Calculated properties

YSc2As3 in I4/mmm was studied in WC (remark: doubtful: it includes the strain energy of another functional's geometry), where its E$_{f}$ equals -1.45 eV/atom.
orthorhombic Ta-Hf-Cr-Mo compound TaHf$_{2}$Cr$_{4}$Mo in Pmmm, orthorhombic (at the lattice parameters of TaNb$_{2}$Cr$_{4}$Mo) was studied in DFT-r2SCAN, where its density of states N(E) averaged over approximately E$_{F}$ ± 0.2 eV equals 1.076 states/eV per atom, its G$_{H}$ equals 41.34 GPa, its isotropic Young's modulus in the Voigt–Reuss–Hill (VRH) scheme equals 116.8 GPa, its polycrystalline Poisson's ratio ν (Hill average) equals 0.413, its speed of sound (longitudinal, polycrystalline) equals 4.795 km s⁻¹ and its transverse elastic wave velocity in the polycrystal equals 1.847 km s⁻¹.
Within DFT-HSE06, GaIn2AlN4 in P4/mmm (on the lattice of ScIn2AlN4) is found to have a density of states N(E) averaged over approximately E$_{F}$ ± 0.2 eV of 0.026 states/eV per atom.
orthorhombic SnSi$_{2}$O$_{6}$ in C222, orthorhombic was studied in MACE-MPA-0 (machine-learned potential), where its E$_{f}$ equals -2.45 eV/atom.
Within DFT-PBEsol, tetragonal AuAlSiSe$_{4}$ in I$\bar{4}$, tetragonal is found to have an incompressibility of 43 GPa.
Within PET-OMAD-S+D3(BJ) (machine-learned potential), Li2InGaSe2Te2 in Fmm2 is found to have an E − E(C2 ordering) of 9.932 meV/atom.
Within PET-OMat-S (machine-learned potential), Ni7Si in P-6m2 is found to have a G$_{H}$ of 68.90 GPa, an isotropic Young's modulus in the Voigt–Reuss–Hill (VRH) scheme of 186.1 GPa, an elastic stiffness constant C$_{11}$ of 318.0 GPa, an elastic stiffness constant C$_{12}$ of 170.4 GPa, an elastic stiffness constant C$_{13}$ of 132.4 GPa and an elastic stiffness constant C$_{33}$ of 360.6 GPa.
Within DFT-r2SCAN, orthorhombic Mn-Rh-Bi compound MnRhBi$_{3}$ in Cmmm, orthorhombic is found to have a net spin moment of 0.85 μB/atom.
hexagonal cobalt nickel indium antimonide (CoNi$_{2}$InSb) in P$\bar{6}$m2, hexagonal (under uniaxial strain of -1.5% in the [1$\bar{1}$00] direction) was studied in DFT-r2SCAN, where its atomic volume equals 15.2 Å³ per atom.
orthorhombic strontium vanadium oxide (SrV$_{2}$O$_{5}$) in Pmmn, orthorhombic was studied in DFT-PBEsol (remark: doubtful), where its average electron effective mass equals 1.75 m0.
Within DFT-r2SCAN, cubic Cd$_{3}$SbBr$_{3}$ in Pm$\bar{3}$m, cubic is found to have a density of states N(E) averaged over approximately E$_{F}$ ± 0.2 eV of 0.119 states/eV per atom.
Within DFT-HSE06, monoclinic In$_{6}$NSb$_{2}$PAs$_{2}$ in Cm, monoclinic ((001) in-plane biaxial strain of +1.2%) is found to have a density of states N(E) averaged over approximately E$_{F}$ ± 0.4 eV of 0.073 states/eV per atom, a strain-induced change in total energy of 2.189 meV/atom and a mean in-plane stress σ$_{∥}$ (positive = tensile) of 1.095 GPa.